Calculations on K4HgP2 [R-3m] (+1% biaxial strain in the (11-20) plane, other dimensions held) with LDA yield an E(ε) − E(0) of 1.052 meV per atom and an average of the two in-plane principal stresses (tension taken as positive) of 0.498 GPa. With r2SCAN+D3(BJ), we obtain for trigonal Pt$_{3}$NbS$_{3}$Se$_{5}$ [P3m1, trigonal] a ΔH$_{f}$ of -0.58 eV per atom. Calculations on hexagonal Ni$_{3}$W [P6$_{3}$/mmc, hexagonal] with LDA yield a ΔH$_{f}$ of -0.09 eV per atom. Calculations on tetragonal HgCdS$_{2}$ [P4/mmm, tetragonal] with LDA (VWN) yield an electronic DOS in a window of about ±0.2 eV centered on the Fermi energy of 0.293 states/eV per atom and a ⟨v$_{F}$⟩ of 5.295 10⁵ m/s. With LDA, we obtain for monoclinic ScYGe$_{2}$O$_{7}$ [C2, monoclinic] (remark: doubtful: it includes the strain energy of another functional's geometry) a ΔH$_{f}$ of -2.89 eV per atom. With PBEsol, we obtain for orthorhombic Cu$_{2}$U [Cmcm, orthorhombic] a ΔH$_{f}$ of 0.30 eV per atom. With SevenNet-0 (machine-learned potential), we obtain for Ga3Al3N5As [Pmm2] (remark: doubtful: it relaxed to a cell whose proportions differ from the given one's by over 8%) a ΔH$_{f}$ of -0.73 eV per atom. With RPA@r2SCAN, we obtain for rhombohedral Al$_{4}$RhNi$_{2}$ [R-3m, rhombohedral] a ΔH$_{f}$ of -0.72 eV per atom. With SevenNet-l3i5 (machine-learned potential), we obtain for rhombohedral Pb$_{3}$MgS$_{2}$Se$_{2}$ [R-3m, rhombohedral] an elastic constant C$_{44}$ of 35.43 GPa, a Voigt-Reuss-Hill Poisson ratio ν$_{VRH}$ of 0.311, a longitudinal acoustic velocity (polycrystalline average) of 3.502 km/s, a speed of sound (shear waves, polycrystal) of 1.834 km/s and an elastic Debye temperature θ$_{D}$ of 205.9 K. With rVV10, we obtain for monoclinic C$_{2}$ZnN$_{2}$Se$_{2}$ [P2$_{1}$/c, monoclinic] a max. Γ phonon freq. (computed cell) of 2089 cm-1. Calculations on tetragonal InAu$_{2}$Gd$_{2}$ [P4/mbm, tetragonal] with HSE06 yield a cell volume per atom of 24.3 Å^3/atom. With r²SCAN, we obtain for monoclinic MgAg$_{2}$SiSeTe$_{3}$ [Cm, monoclinic] (remark: without LO-TO splitting) a highest-frequency Γ mode without LO–TO splitting of 372 cm-1. Experiment gives unstrained GaN (zincblende, F-43m) an electron mass of 0.15 m_e. Calculations on zinc-blende GaN [F-43m] (-0.8% uniaxial strain along [110]) with PBEsol yield an effective mass of electrons of 0.16 m_0. Calculations on cubic MoMn$_{4}$Ti [F-43m, cubic] with HSE06 yield a theoretical energy band gap of 0.00 eV. Calculations on tetragonal Pb$_{2}$In$_{2}$KCs [P4mm, tetragonal] with LDA (remark: doubtful: the k-mesh, or the interpolation on it, may be too coarse) yield an electronic DOS in a window of about ±0.2 eV centered on the Fermi energy of 0.240 states/eV per atom. With r2SCAN+rVV10, we obtain for orthorhombic Pt$_{4}$Zr$_{2}$HfGe$_{4}$ [Immm, orthorhombic] (under 8 GPa pressure) (remark: doubtful: the average over energy may be far from the value at the Fermi level itself, and can even change the other way) an electronic DOS in a window of about ±0.4 eV centered on the Fermi energy of 0.286 states/eV per atom. Calculations on tetragonal Ga$_{3}$B$_{2}$Sb$_{5}$ [I-4m2, tetragonal] (with the lattice vectors of Al$_{3}$B$_{2}$Sb$_{5}$) with r²SCAN yield a theoretical smallest direct gap of 0.181 eV. With HSE06+D3, we obtain for orthorhombic SbNS$_{2}$Cl$_{6}$ [Immm, orthorhombic] an effective mass of electrons of 2.28 m_0. With r²SCAN, we obtain for orthorhombic CdLi$_{2}$SiS$_{2}$Se$_{2}$ [Fmm2, orthorhombic] (remark: doubtful: two programs disagree under PBEsol) a lattice parameter c of 11.19 Å. Calculations on hexagonal Ir$_{3}$PdGe$_{2}$ [P-6m2, hexagonal] with r2SCAN+rVV10 (remark: doubtful: it includes the strain energy of another functional's geometry) yield a ΔH$_{f}$ of -0.04 eV per atom. With GFN1-xTB (tight binding), we obtain for WMoSSe3 [Pm] (+1.6% uniaxial strain along [010]) (remark: doubtful: it relaxed to a cell whose proportions differ from the given one's by over 8%) an effective mass of electrons of 0.92 m_0. With optB86b-vdW, we obtain for tetragonal RhW$_{5}$ [P4/mmm, tetragonal] (with the lattice vectors of Cr$_{5}$Rh) an electronic DOS in a window of about ±0.2 eV centered on the Fermi energy of 0.751 states/eV per atom. With PBEsol, we obtain for orthorhombic Al$_{2}$Os$_{3}$Mn [Cmmm, orthorhombic] (under 8 GPa pressure) a net spin moment of 0.38 μB/atom. With WC, we obtain for orthorhombic TiAl$_{2}$N$_{3}$ [Cmmm, orthorhombic] an electronic DOS in a window of about ±0.4 eV centered on the Fermi energy of 0.194 states/eV per atom. Calculations on In2AlGaSe6 [R3m] (+1.5% uniaxial strain along [11-20]) with HSE06+D3(BJ) yield a theoretical smallest direct gap of 1.378 eV. With PET-OMat-S (machine-learned potential), we obtain for orthorhombic Al$_{6}$Ni$_{5}$ [Immm, orthorhombic] a bulk modulus B$_{0}$ of 141 GPa. With r²SCAN, we obtain for tetragonal scandium nitride [P4$_{2}$/mnm, tetragonal] a hole effective mass (harmonic mean over directions) of 1.842 m_0. Calculations on MgNi4Ga3 [R-3m] with r²SCAN yield a cell volume per atom of 12.2 Å^3/atom. With PBEsol, we obtain for orthorhombic RhCr [Pmma, orthorhombic] a ΔH$_{f}$ of -0.09 eV per atom. With GLLB-SC, we obtain for orthorhombic HgLi$_{2}$GeS$_{2}$Se$_{2}$ [Fmm2, orthorhombic] (under biaxial strain of +2% in the (001) plane, other dimensions fixed) an effective mass of electrons of 0.20 m_0. With LDA, we obtain for Au2Al2C3 [R3m] a ΔH$_{f}$ of 0.89 eV per atom. Calculations on cubic Fe$_{15}$Pd [Pm-3m, cubic] with MACE-MPA-0 (machine-learned potential) yield a bulk modulus B$_{0}$ of 186 GPa.